We ran transition-state theory on optB88-vdW//r²SCAN+rVV10 (no better than guessing on published processes) on the initial uptake of HfCl4 after the inhibitor (dimethylamino)trimethylsilane (100 Pa; a full layer wherever it stays) on bare TiC(100) vs. amorphous SiO$_{2}$ (4.1 OH nm⁻²) (precursor pressure at the surface 10 Pa) (remark: r2SCAN+rVV10 missed its lab check on sticking probabilities; first steps on ideal surfaces, not a film's selectivity; one patch of a glass that a learned potential made; the slab has a lower form; this approach missed its lab check on selectivity; uptake on SiO2 may be too high; uptake on TiC(100) may be too high) and found that its log10(rate on TiC(100) / rate on SiO$_{2}$) at 150 °C is 12.7 and its log10(rate on TiC(100) / rate on SiO$_{2}$) at 250 °C is 11.2.